Calculated properties

tetragonal Ge (germanium) (P4_32_12, #96), (001) surface, 7.2 Å film, hydrogen-capped by DFT-PBE => surface formation energy with respect to the bulk and H2 molecules 0.479 J m-2
rhombohedral ordered Si0.5Ge0.25Sn0.25 (R3m, #160), (11-20) surface, 8.2 Å film, hydrogen-capped by DFT (LDA) (remark: doubtful: it includes the strain energy of another functional's geometry) => surface formation energy with respect to the bulk and H2 molecules 0.079 J m-2
orthorhombic SnGeSi4 (Imm2, #44), (010) surface, 4.0 Å film, hydrogen-capped by SevenNet-l3i5 (machine-learned potential) => surface formation energy with respect to the bulk and H2 molecules 0.245 J m-2
hexagonal ordered Ge0.75Si0.25 (P6_3mc, #186), (10-10) surface, 3.4 Å film, hydrogen-capped by DFT-PBEsol => surface formation energy with respect to the bulk and H2 molecules 0.252 J m-2
diamond cubic elemental silicon, (111) surface, 15.8 Å film, hydrogen-capped by DFT-r2SCAN (remark: doubtful: it includes the strain energy of another functional's geometry) => surface formation energy with respect to the bulk and H2 molecules 0.127 J m-2
orthorhombic SnSi2 (Imm2, #44), (010) surface, 18.6 Å film, hydrogen-capped by DFT-PBEsol (remark: doubtful: it includes the strain energy of another functional's geometry) => surface formation energy with respect to the bulk and H2 molecules 0.327 J m-2
orthorhombic ordered Sn0.5Ge0.5 (Pmma, #51), (001) surface, 6.2 Å film, hydrogen-capped by DFT-PBEsol => surface formation energy with respect to the bulk and H2 molecules 0.763 J m-2
trigonal ordered Si0.5Ge0.5 (P-3m1, #164), (11-20) surface, 4.0 Å film, hydrogen-capped by PET-OMAD-S (machine-learned potential) => surface formation energy with respect to the bulk and H2 molecules 0.218 J m-2